Computed values

formula & space group & system & method & result \\
\hline
Al$_3$CoNi$_2$Zr$_3$(10$\bar{1}$0) surface & P$\bar{6}$2m & 11.7-Å-thick slab & r2SCAN & surface energy per unit area 2.22 J/m^2 \\
GdO$_2$Rb(11$\bar{2}$0) surface & R$\bar{3}$m & 3.5-Å-thick slab & HSE06 & EA 1.10 eV \\
CrV$_5$ & Cmmm & - & TM & density of states N(E) averaged over approximately E$_F$ ± 0.2 eV 1.394 states/eV per atom \\
Ta$_2$Si (ditantalum silicide) & I4/mcm & lithium dopant on a tantalum site (Li$_{Ta}$), 1/16 substitution & PBEsol & density of states N(E) averaged over approximately E$_F$ ± 0.4 eV 0.558 states/eV per atom \\